Calculated properties

According to r2SCAN+rVV10, (diisopropylamino)silane adsorbed on W (110), bare (supercell area of 1.13 nm²) has a molecular adsorption energy, E(surface + molecule) − E(surface) − E(molecule) of -3.71 eV.
According to rev-vdW-DF2//r2SCAN+rVV10, MoO2Cl2 adsorbed on a full inhibitor layer of (dimethylamino)trimethylsilane (bound by SiMe3(NMe2) + H* → SiC3H9* + C2H7N; 2.5 per nm²), less one molecule per cell, on hydroxylated α-cristobalite SiO₂(101) (4.9 single silanols/nm²) (supercell area of 1.63 nm²) (remark: not checked against measurements) has a molecular adsorption energy, E(surface + molecule) − E(surface) − E(molecule) of -0.58 eV.
At the rev-vdW-DF2//r2SCAN+rVV10 level, (tert-butylimido)tris(dimethylamido)tantalum adsorbed on a full inhibitor layer of (dimethylamino)trimethylsilane (bound by SiMe3(NMe2) → SiC5H14N* + ½ H2; 1.9 per nm²), less one molecule per cell, on Ru (0001), bare (supercell area of 1.57 nm²) (remark: not checked against measurements) shows a molecular adsorption energy, E(surface + molecule) − E(surface) − E(molecule) of -1.75 eV.
According to RPBE//r2SCAN+rVV10, diethylzinc adsorbed on Mo (110), bare (supercell area of 1.12 nm²) (remark: not checked against measurements) has a molecular adsorption energy, E(surface + molecule) − E(surface) − E(molecule) of -0.37 eV.
At the optB88-vdW//r2SCAN+rVV10 level, tetrakis(dimethylamido)hafnium adsorbed on a full inhibitor layer of butanethiol (bound by BuSH → C4H9S* + H*; 5.1 per nm²) on bare C54-TiSi2(001) (1.57 nm² cell) (remark: not checked against measurements; the slab has a lower form) shows a molecular adsorption energy, E(surface + molecule) − E(surface) − E(molecule) of -0.78 eV.
At the optB88-vdW//r2SCAN+rVV10 level, H2 adsorbed on a full inhibitor layer of pyrrole (bound by pyrrole → C4H4N* + ½ H2; 4.0 per nm²) on bare Cu(111) (1.48 nm² cell) (remark: r2SCAN+rVV10 missed its lab check on layers' densities and losses) shows a molecular adsorption energy, E(surface + molecule) − E(surface) − E(molecule) of -0.09 eV.
At the HSE06-D3(BJ)//r2SCAN+rVV10 level, H2 adsorbed on amorphous HfO2 with 6.7 OH per nm², carrying the product of Mo(CO)6 → Mo(CO)5* + CO (1.19 nm² cell) (remark: not checked against measurements; one patch of a glass that a learned potential made) shows a molecular adsorption energy, E(surface + molecule) − E(surface) − E(molecule) of -0.14 eV.
According to ωB97M-V//r2SCAN+rVV10, HfCl4 adsorbed on a full inhibitor layer of acetylacetone (enol) (bound by Hacac + OH* → C5H7O2* + H2O; 2.0 per nm²) on amorphous TiO₂ with 4.1 OH/nm² (supercell area of 1.46 nm²) (remark: not checked against measurements; one patch of a glass that a learned potential made) has a molecular adsorption energy, E(surface + molecule) − E(surface) − E(molecule) of -2.11 eV.
According to r2SCAN+rVV10, tricarbonyl(trimethylenemethane)ruthenium adsorbed on Co (0001), bare (supercell area of 0.84 nm²) (remark: the adsorbed molecule has a nearly broken bond) has a molecular adsorption energy, E(surface + molecule) − E(surface) − E(molecule) of -3.01 eV.
At the r2SCAN+rVV10 level, 1,3-dimethylimidazol-2-ylidene adsorbed on amorphous Al₂O₃ with 7.2 OH/nm² (supercell area of 1.11 nm²) (remark: not checked against measurements; one patch of a glass that a learned potential made; the slab has a lower form) shows a molecular adsorption energy, E(surface + molecule) − E(surface) − E(molecule) of -1.89 eV.
According to ωB97M-V//r2SCAN+rVV10, thiophene adsorbed on NH₂/NH-terminated amorphous Si₃N₄ (4.3 NH₂/nm², 4.3 NH/nm²) (supercell area of 1.16 nm²) (remark: not checked against measurements; one patch of a glass that a learned potential made; the slab has a lower form) has a molecular adsorption energy, E(surface + molecule) − E(surface) − E(molecule) of -0.61 eV.
According to rev-vdW-DF2//r2SCAN+rVV10, bis(ethylcyclopentadienyl)ruthenium adsorbed on a full inhibitor layer of pivalic acid (bound by tBuCOOH → C5H9O2* + ½ H2; 3.9 per nm²), less one molecule per cell, on bare (100) face of TiN (supercell area of 1.78 nm²) (remark: not checked against measurements; its electronic state is in doubt) has a molecular adsorption energy, E(surface + molecule) − E(surface) − E(molecule) of -0.52 eV.
At the optB88-vdW//r2SCAN+rVV10 level, tetraisopropoxohafnium adsorbed on amorphous WO₃ surface bearing 4.1 OH groups per square nanometer, a model of the native oxide on W metal (supercell area of 1.46 nm²) (remark: not checked against measurements; one patch of a glass that a learned potential made) shows a molecular adsorption energy, E(surface + molecule) − E(surface) − E(molecule) of -2.53 eV.